Calculated properties

Task: estimate the DFT-r2SCAN result for tetragonal Al1 In2 (#140).
Answer: formation energy 0.08 eV per atom

Q: What does DFT-r2SCAN give for the 237Np Mössbauer spectrum of monoclinic Ac1 Np3 O12 Tl4 (#12)?
A: The mean isomer shift against NpAl2 is -51 mm/s.

Q: What does DFT-r2SCAN give for orthorhombic Co1 Ni1 (#59)?
A: The magnetic moment is 1.29 μB per atom.
When Co0.5Ni0.5 (alloy, Fm-3m) is measured, the saturation moment per atom is 1.14 μB.

Q: What does r²SCAN+rVV10 give for monoclinic Cl2 N2 Pb1 (#12)?
A: The field gradient Vzz (Cl) is -2.44 ×10²¹ V/m², the field gradient's asymmetry (Cl) is 0.06, the quadrupole coupling size (Cl) is 4.82 MHz and the highest NQR line (Cl) is 2.41 MHz.

Q: What does DFT-r2SCAN give for Fe2Pt5 (C2/c)?
A: The states at the Fermi level per eV per atom of its element (Fe 3d) is 0.76 and the states at the Fermi level per eV per atom of its element (Pt 5d) is 0.49.

Task: estimate the DFT-r2SCAN result for IrAu3Zn4 (P4/mmm).
Answer: volume 15.1 Å³ per atom

Task: estimate the DFT-r2SCAN result for CaNi2Sb (R-3m).
Answer: mean interband ε2 from 800 to 2500 nm 16

Q: What does r²SCAN+rVV10 shifted to the HSE06 gap give for Ag2ZnSiTe4 (I-42m)?
A: The theoretical onset above band gap is 0.05 eV, the onset of direct absorption at 10 per μm is 1.79 eV, the direct absorption at 589 nm is 9.9 per μm and the efficiency of an ideal solar cell 0.5 μm thick by direct absorption is 28.5 %.

Q: What does DFT-r2SCAN give for orthorhombic Ce1 Cu1 La2 S5 (#36)?
A: The volume is 22.9 Å³ per atom.

Task: estimate the DFT-r2SCAN result for Y3Sc3RuTe2 (P-62m).
Answer: electrons per atom (filled shells, Y 4d) 2.3, band centre from the Fermi level (filled shells, Y 4d) -2.05 eV, electrons per atom (filled shells, Sc 3d) 1.8, band centre from the Fermi level (filled shells, Sc 3d) -1.57 eV, electrons per atom (filled shells, Ru 4d) 7.5 and band centre from the Fermi level (filled shells, Ru 4d) -2.39 eV

Q: What does r²SCAN+rVV10 give for trigonal Br6 Cl2 Ga2 Ge1 (#147)?
A: The energy above hull is 38 meV/atom, the cohesive energy is 2.87 eV/atom and the density is 3.56 g/cm³.

Task: estimate the DFT-r2SCAN result for tetragonal Ge2 Hf3 (#127).
Answer: mean interband ε2 from 800 to 2500 nm 29

Q: What does r²SCAN+rVV10 give for monoclinic Ba4 Br3 Ga1 (#13)?
A: The mean Bader basin volume (Ba) is 32.1 Å³, the mean Bader basin volume (Ga) is 53.0 Å³ and the mean Bader basin volume (Br) is 41.2 Å³.

Q: What does DFT-r2SCAN give for hexagonal ordered Zr$_{2}$In$_{0.5}$Al$_{0.5}$N (#187)?
A: The permittivity at 633 nm (ε1) is 6.0 and the permittivity at 633 nm (ε2) is 20.

Q: What does DFT-r2SCAN give for tetragonal Cu1 Pt15 Zn4 (#123)?
A: The volume is 14.7 Å³ per atom.

Q: What does DFT-r2SCAN give for cubic As3 Ba1 Pt3 (#223)?
A: The volume is 23.3 Å³ per atom.

Q: What does r²SCAN+U+rVV10 give for orthorhombic Cl2 Cr1 Fe1 O2 (#25)?
A: The electron mass within layers is 6.1 m_e, the electron density of states mass is 9.1 m_e, the effective density of conduction states at 300 K is 6.8e+20 per cm³, the distance to the next conduction band of its spin is 0.06 eV, the distance to the conduction bottom of the other spin is 0.06 eV and the hole mass is 1.4 m_e.

Task: estimate the DFT-r2SCAN result for tetragonal Al1 Zn2 Zr3 (#123).
Answer: colour CIELAB (L*) 77, colour CIELAB (a*) 2, colour CIELAB (b*) 0.00 and colour CIELAB (C*) 2

Task: estimate the DFT-r2SCAN result for Ba5Ag2Bi (I4/mcm).
Answer: formation energy -0.49 eV per atom

Task: estimate the DFT-r2SCAN result for tetragonal Fe1 Mn1 Si2 (#123).
Answer: magnetic moment 0.17 μB per atom

Task: estimate the DFT-r2SCAN result for cubic Ba1 O12 Sn4 Zn3 (#204).
Answer: electron density of states mass 0.24 m_e, effective density of conduction states at 300 K 2.9e+18 per cm³, distance to the next conduction band 4.84 eV, hole mass 7.1 m_e, hole density of states mass 27 m_e and effective density of valence states at 300 K 3.6e+21 per cm³

Q: What does DFT-r2SCAN give for LaY5In6 (Immm)?
A: The bulk modulus is 59 GPa.

Task: estimate the DFT-r2SCAN result for tetragonal Ba3 Cu2 (#127).
Answer: states at the Fermi level per eV per atom of its element (Ba 5d) 0.68 and states at the Fermi level per eV per atom of its element (Cu 3d) 0.033

Q: What does DFT-r2SCAN give for monoclinic Ir3 Se4 Te2 (#12)?
A: The unscreened plasma energy of free electrons is 1.72 eV, the least unscreened plasma energy over polarisations is 1.13 eV, the lowest plasmon is 0.48 eV, the interband onset is 0.56 eV, the width of clear window above plasmon is 0.08 eV and the sunlight absorbed by an opaque piece is 56 %.

Q: What does DFT-r2SCAN give for orthorhombic Ag2 Ge1 Mn1 S4 (#33)?
A: The magnetic moment is 0.00 μB per atom.

Q: What does DFT-r2SCAN give for orthorhombic Mn1 N3 Zn2 (#36)?
A: The volume is 11.2 Å³ per atom.

Task: estimate the r²SCAN shifted to the HSE06 gap result for monoclinic Ag1 Bi1 C2 O6 (#15).
Answer: refractive index at 589 nm (along b) 1.81, refractive index at 589 nm (at 10° from c) 1.91 and refractive index at 589 nm (at 22° from a) 1.99

Task: estimate the DFT-r2SCAN result for rhombohedral Al1 Ca1 Pd4 Zn2 (#166).
Answer: mean Bader charge (Ca) 1.40 e, mean Bader charge (Pd) -0.97 e, mean Bader charge (Zn) 0.29 e and mean Bader charge (Al) 1.90 e

Task: estimate the DFT-r2SCAN result for Ca3Tl2Pb (Cmmm).
Answer: mean Bader charge (Ca) 1.33 e, mean Bader charge (Tl) -1.24 e and mean Bader charge (Pb) -1.52 e

Q: What does DFT-r2SCAN give for MgPd5Cu4 (P4/mmm)?
A: The reflectance (450 nm) is 56 %, the reflectance (550 nm) is 61 %, the reflectance (633 nm) is 64 % and the reflectance (650 nm) is 64 %.

Task: estimate the DFT-HSE06 result for RbNaAgF6 (C2).
Answer: sizes of the largest moments within atomic spheres (Ag) 0.38 μB and sizes of the largest moments within atomic spheres (F) 0.24 μB

Q: What does DFT-HSE06 give for C8H22N2O7 (P21)?
A: The theoretical least direct gap is 6.49 eV and the theoretical band gap with spin-orbit coupling is 6.49 eV.